Calculated properties

Calculations on intermetallic Nb2Co (101) [I4/mcm, tetragonal] (3.8 Å film) with DFT-HSE06 yield a density of electronic states g(E) within roughly 0.2 eV on either side of the Fermi level of 0.830 states/eV per atom.
Calculations on Ba2CuTeO6 [I4/mmm] with TM yield a maximum atom-resolved spin moment of 0.644 μB.
With HSE12s, we obtain for a neutral Mg vacancy in MgScPd6 [P4/mmm] (32-atom cell) a density of electronic states g(E) within roughly 0.4 eV on either side of the Fermi level of 0.553 states/eV per atom.
Calculations on intermetallic SrAuIn (010) [Pnma, orthorhombic] (4.7 Å film) with DFT-PBEsol yield a density of electronic states g(E) within roughly 0.2 eV on either side of the Fermi level of 0.653 states/eV per atom.
Calculations on an As-for-N substitution (AsN) in Ba3F3N [P2_1/m, monoclinic] (1 in 4) with DFT-HSE06 yield a substitution energy of -0.81 eV.
Calculations on a Hf-for-Sc substitution (HfSc) in scandium carbide Sc3C2 [R-3c, rhombohedral] (1 in 18) with vdW-DF3-opt2 (remark: doubtful: the cells may differ in a second way, such as a distortion that only some of them made, so their differences needn't come from the stated change) yield a density of electronic states g(E) within roughly 0.4 eV on either side of the Fermi level of 0.641 states/eV per atom.
With MACE-MPA-0 (machine-learned potential), we obtain for intermetallic Ni2AuGa [Pmma, orthorhombic] a wavenumber of the lowest-lying optical phonon at the Brillouin zone centre (negative if imaginary) of 60.30 cm-1.
Calculations on O4SeTe [C222_1, orthorhombic] with DFT-PBEsol yield a bulk modulus B_0 of 36 GPa.
Calculations on a neutral missing Cd atom (VCd) (site 3 of 5) in Cd5STe5Zn [Pmm2, orthorhombic] (24-atom cell) with DFT-PBEsol yield a calculated max. energy gap near E_F of 0.892 eV and a calculated E_gap (HOMO-LUMO) of 0.892 eV.
With DFT-HSE06, we obtain for a neutral missing P atom (VP) (site 3 of 7) in gallium aluminum phosphide Ga5Al2P7 [R3m, rhombohedral] (42-atom cell) a calculated E_gap (HOMO-LUMO) of 0.000 eV.
With evGW0@r2SCAN, we obtain for the magnesium aluminum gallium oxide MgAlGaO4 [Cm, monoclinic] a calculated band gap of 6.28 eV.
With DFT-PBEsol, we obtain for a neutral N vacancy (site 3 of 3) in ScHf4N5 [R-3m] (30-atom cell, from the pure elements) an E_f of 3.89 eV.
With PET-OMat-S (machine-learned potential), we obtain for ordered W0.1Mo0.9 (110) [P4/mmm, tetragonal] (4.4 Å film) an E_surf of 2.69 J m⁻².
With DFT-HSE06, we obtain for the (100) surface of ScMnPt2 [I4/mmm] (6.1 Å film) a magnetic moment of 1.14 μB/atom.
With revTPSS, we obtain for Mo substituting for Ti (site 3 of 3) in Ti5Ir3 [P4/mmm] (1 in 20) (remark: doubtful: it includes the strain energy of another functional's geometry) a substitution energy of 1.15 eV.
Calculations on intermetallic CaScAu4Al2 [R-3m, rhombohedral] with DFT-r2SCAN yield a unit cell dimension a of 4.527 Å and a c of 25.92 Å.
With DFT-r2SCAN, we obtain for ordered Ge0.375Sn0.375Si0.25 [Cm, monoclinic] a volume of 26.2 Å³ per atom.
With DFT-HSE06, we obtain for the (010) surface of cadmium metastannate (CdSnO3) [P2_1/m, monoclinic] (6.5 Å film) a ⟨d_NN⟩ of 1.982 Å, a film thickness (nucleus to nucleus) of 5.368 Å and a shortest interatomic distance of 1.921 Å.
Calculations on the magnesium lanthanum silver silicide MgLaAgSi2 [I-4m2, tetragonal] with DFT (LDA) yield a density of electronic states g(E) within roughly 0.2 eV on either side of the Fermi level of 0.449 states/eV per atom.
With r2SCAN+D3(BJ)-ATM, we obtain for the cesium ruthenium arsenide CsRu2As2 [I4/mmm, tetragonal] a density of electronic states g(E) within roughly 0.2 eV on either side of the Fermi level of 0.630 states/eV per atom.
Calculations on Hf5TiC3N3 [P3m1] with BEEF-vdW yield a density of electronic states g(E) within roughly 0.4 eV on either side of the Fermi level of 0.255 states/eV per atom.
With DFT (LDA), we obtain for neutral antisite Se on the As sublattice (SeAs) (site 2 of 2) in As4PSe3Y8 [R-3m, rhombohedral] (32-atom cell, from the pure elements) (remark: doubtful: it includes the strain energy of another functional's geometry) an E_f of -0.46 eV.
With WC, we obtain for an Ag-for-Cd substitution (AgCd) in nickel cadmium fluoride NiCdF6 [R-3, rhombohedral] (1 in 4) a total spin magnetic moment of the cell of 1 μB and a maximum atom-resolved spin moment of 0.520 μB.
With SCAN+rVV10, we obtain for a (100) film of MgScZr (about 8 Å thick, with Cd for the outermost Mg) a work function φ of 3.42 eV.
With r2SCAN+rVV10, we obtain for a neutral missing C atom (VC) (next to 2 Fe) in yttrium iron carbide Y2FeC2 [C2/m, monoclinic] (30-atom cell) a density of electronic states g(E) within roughly 0.4 eV on either side of the Fermi level of 0.498 states/eV per atom, a spin polarization ratio near the Fermi energy of -20.52 %, a total spin magnetic moment of the cell of 10.89 μB and a maximum atom-resolved spin moment of 2.456 μB.
Calculations on the (110) surface of MnPtCuAl [F-43m] (10.6 Å film) with DFT-r2SCAN yield a work function φ of 4.60 eV.
With PET-OMat-S (machine-learned potential), we obtain for As5Co3La3Ni3P [Cmme, orthorhombic] (close pair) an energy of the pair relative to the two isolated defects of -0.070 eV.
Calculations on the zirconium lead oxide ZrPbO4 [I4_1/a, tetragonal] with DFT-r2SCAN yield an electron band mass of 0.41 m₀.
With DFT-r2SCAN, we obtain for Ta substituting for Hf in HfWSi [Pnma] (1 in 8) a density of electronic states g(E) within roughly 0.4 eV on either side of the Fermi level of 0.401 states/eV per atom.
With DFT-PBEsol, we obtain for intermetallic FeCo2Ni [R3m, rhombohedral] a density of electronic states g(E) within roughly 0.4 eV on either side of the Fermi level of 1.139 states/eV per atom, a spin polarization ratio near the Fermi energy of -43.48 % and a maximum atom-resolved spin moment of 2.390 μB.
Calculations on the (010) surface of Ba4SbI5 [C2/m] (10.1 Å film) with HSE12 yield an electron affinity of 2.02 eV.
Calculations on As3Ca3Hg2P [Cm, monoclinic] with PET-OMAD-S (machine-learned potential) yield a transverse elastic wave velocity in the polycrystal of 2.130 km/s and a θ_D from elastic constants of 249.3 K.